Simulation summary

r²SCAN-D4//ωB97X-D3(BJ) gives the gas-phase ion-pair formation e⁻ + Hf(NMe2)(OEt) → Hf(OEt)⁺ + NMe2⁻ + e⁻ (remark: not checked against measurements) a thermochemical onset at 0 K of 9.20 eV.
r²SCAN-D4//ωB97X-D3(BJ) gives the pre-reaction complex of the gas-phase ligand exchange RhF6 + SiH2Cl2 → RhHF5 + SiHCl2F (multiplicity = 4) (remark: not checked against measurements) an enthalpy at 298 K with respect to the infinitely separated reactants of 38.8 kJ/mol.
DFT (PBEsol) predicts that wurtzite GaN with 12.5% Li and 25% Si on the cation sublattice (0 GPa, Ga30Si12Li6N48 quasirandom supercell, single configuration) (remark: not checked against measurements) has a thickness coupling coefficient kt² of 1.8 %.
LC-ωPBE-D3(BJ)/SMD//B3LYP-D4 with no outer waters gives the aqueous conversion of [Zn(C4H4O6)(OH)(H2O)3]⁻ (distorted trigonal bipyramidal, singlet, ligand bound by 1 carboxyl O, protonated at alcohol O ×2) to [Zn(C4H4O6)(OH)(H2O)]⁻ (trigonal bipyramidal, singlet, ligand bound by 1 alcohol OH and 2 carboxyl O, protonated at alcohol O and coordinated alcohol O) (balanced by liquid water; ligand, in any protonation state: L-tartrate) (remark: not checked against measurements) a standard ΔG at 25 °C of -27.4 kJ/mol.